| Crystal | Symmetry | Theory | Volume per atom [Å³ per atom] |
|---|---|---|---|
| AlV(P2O7)2 | P21 | r2SCAN+rVV10 | 11.6 |
| AgZn₆AlTe₂S₆ | Cm | r²SCAN | 22.0 |
| CaIr2Be2 | I4/mmm | r²SCAN | 15.1 |
| RaZnAlSbTe2 | P2221 | r2SCAN+D4 | 32.5 |
| Cu3Hg2I7 | C2221 | r2SCAN+rVV10 | 33.1 |
| K₈Hg₂In₅VTe₁₆ | P4̄2m | r2SCAN+rVV10 | 33.5 |
| Ta₃W₂Au₄ | I4/mmm | r²SCAN | 17.2 |
| MnGeO₄ | Cmmm | r2SCAN+U | 9.3 |
| NiCrTe4 | C2/m | r2SCAN+rVV10 | 24.8 |
| Bi₂CuO₆ | I4/m | r²SCAN | 16.1 |
| Y₅GaS₄ | Cmcm | r2SCAN+rVV10 | 21.4 |
| Sr3Cl2F4 | P4/nmm | r2SCAN+rVV10 | 18.3 |
| Cd2TeS | Pna21 | r2SCAN+rVV10 | 29.4 |
| Ge₃Se₄ | C2/m | r²SCAN | 23.0 |
| KCa₂W₂ReO₁₂ | C2/c | r²SCAN | 14.0 |
| Li₂Be₇Nb₂O₁₁ | R3m | r²SCAN | 7.9 |